| Compound | Symmetry | Case | Method | DFT-RPBE total energy minus that of the lower structure reported for this attempt [meV per atom] |
|---|---|---|---|---|
| w-BN | P6₃mc, hexagonal | compare: structure | RPBE against the same structure relaxed again | 164 |
| NbNaO₃ | Fd3̄m, cubic | compare: structure | RPBE against the same structure relaxed again | 89 |
| pyrite-type OsTe₂ | - | compare: structure | RPBE against the same structure relaxed again | 20 |